First-principles data

Within r2SCAN, Ag1 Nb6 Pt1 [Pm-3] is found to have a calculated Eg (with SOC) of 0.00 eV.